Computed values

According to transition-state theory on rev-vdW-DF2//r2SCAN+rVV10, the reaction GeH4(g) → GeH3* + H* (dissociative adsorption) at the two atoms of one dimer (bare Si and bare Si) on Si(001)-(2×1) with all other surface sites capped by Cl (cell cross-section 2.36 nm² parallel to the surface) (remark: r2SCAN+rVV10 missed its lab check on barriers) has a log10 of the rate of crossing the barrier in s⁻¹ (from the gas at 1 Torr, per free site, 400 °C) of 4.3, a log10 of the rate of crossing the barrier in s⁻¹ (from the gas at 1 Torr, per free site, 600 °C) of 4.0, a log10 of the rate of crossing the barrier in s⁻¹ (from the gas at 1 Torr, per free site, 800 °C) of 3.9, a log10 of the rate of crossing the barrier in s⁻¹ (from the gas at 1 Torr, per free site, 1000 °C) of 3.8, a log10 of the rate constant of crossing the barrier in s⁻¹ (from the adsorbed state, 400 °C) of 10.2 and a log10 of the rate constant of crossing the barrier in s⁻¹ (from the adsorbed state, 600 °C) of 10.7.

At the transition-state theory on RPBE//r2SCAN+rVV10 level, the etch step (*O)SiF3 + CH3F(g) → *OCH3 + SiF4(g) (CH3F breaking the last Si-O back bond; once the site has reacted with 2 HF) on amorphous SiO2 with 4.1 OH per nm² (at the Si that starts bonded to F at 1.56, F at 1.57, F at 1.57 and O at 1.60 Å, whose 1.60 Å bond breaks, 1.45 nm² cell) (remark: r2SCAN+rVV10 missed its lab check on barriers; one patch of a glass that a learned potential made; one site of one small amorphous model; the surface is metastable, as it has a lower form) shows a log10 of the rate of crossing the barrier in s⁻¹ (from the gas at 1 Torr, per free site, 25 °C) of -39.4, a log10 of the rate of crossing the barrier in s⁻¹ (from the gas at 1 Torr, per free site, 250 °C) of -21.8 and a log10 of the rate of crossing the barrier in s⁻¹ (from the gas at 1 Torr, per free site, 600 °C) of -12.2.